Simulation summary

Formula  Symmetry  Functional  Remark  ΔHf [eV per atom]
rhombohedral BaHfP₂  R3̄m, rhombohedral  PBEsol  -  -1.2
RbAuTeSe2  C2/c  r2SCAN+D3(BJ)-ATM  -  -0.5
monoclinic ordered LiBa₀.₅Ca₀.₅Sb₀.₅As₀.₅  C2/m, monoclinic  SCAN  doubtful: it includes the strain energy of another functional's geometry  -1.1
tetragonal RuAl₂  I4/mmm, tetragonal  optPBE-vdW  -  -0.7
tetragonal Mg₂Y₆Ga₃Si  I4mm, tetragonal  r2SCAN+D3(BJ)-ATM  -  -0.5
rhombohedral Na₂ScInCl₆  R3, rhombohedral  r2SCAN  -  -2.0
hexagonal Zn₆InSn  P6̄m2, hexagonal  optB88-vdW  doubtful: it includes the strain energy of another functional's geometry  0.2
hexagonal ordered W₀.₅Mo₀.₅S₂  P6̄m2, hexagonal  RPA@r2SCAN  -  -1.0
tetragonal ordered Mg₀.₅Cd₀.₅Se  I4₁/amd, tetragonal  PET-OMAD-S (machine-learned potential)  -  -0.9
rhombohedral KMg₄Sb₃  R3̄m, rhombohedral  vdW-DF-C09  -  -0.5
tetragonal Fr₂CsScF₆  I4/m, tetragonal  PBEsol+SOC  doubtful: it includes the strain energy of another functional's geometry  -3.3
monoclinic Fr₃At₂IBr₃Cl₃  Cm, monoclinic  PBEsol  -  -1.2
orthorhombic Cu₂Ir  Cmcm, orthorhombic  r2SCAN  -  0.1
cubic Ti₂CoPb  F4̄3m, cubic  HSE06  doubtful: it includes the strain energy of another functional's geometry  0.0
tetragonal ordered In₂P₀.₅As₀.₅Bi  P4̄2m, tetragonal  PBEsol  -  0.0
Na2AsInTe4  P2/m  MACE-MPA-0 (machine-learned potential)  -  -0.5